K2AgH3 [Cmce] / r²SCAN / electrons per atom (filled shells, K 3p): 6.0 / band centre from the valence band top (filled shells, K 3p): -13.87 eV / electrons per atom (filled shells, Ag 4d): 9.8 / band centre from the valence band top (filled shells, Ag 4d): -3.38 eV / electrons per atom (filled shells, H 1s): 1.5 / band centre from the valence band top (filled shells, H 1s): -2.37 eV
Sr6Au5Sb [Immm] / r²SCAN / permittivity at 633 nm (ε1): -2.2 / permittivity at 633 nm (ε2): 10
LaY2In [Imm2] / r²SCAN / computed band gap: 0.0 eV
Sr2CuNiN2 [Pmmm] / r²SCAN / elastic constant (C11): 263 GPa / elastic constant (C12): 38.0 GPa / elastic constant (C13): 47.5 GPa / elastic constant (C22): 204 GPa / elastic constant (C23): 54.5 GPa / elastic constant (C33): 145 GPa
ordered Ta1.5Nb0.5GaB [P3m1] / r²SCAN / resistivity times mean free path along worst axis: 24.6 ×10⁻¹⁶ Ω m²
Y3Ge2Si2 [C2/m] / r²SCAN / elastic constant (C11): 184 GPa / elastic constant (C12): 47.0 GPa / elastic constant (C13): 40.1 GPa / elastic constant (C22): 138 GPa / elastic constant (C23): 65.8 GPa / elastic constant (C33): 169 GPa
SrPdGa11 [C2/m] / r²SCAN / width of hyperbolic range: 0.00 eV / mean interband ε2 from 800 to 2500 nm: 85
C16H16HgN2O8S2 [P-1] / r²SCAN+rVV10 / quadrupole coupling size (S): 24.5 MHz / highest NQR line (S): 13.9 MHz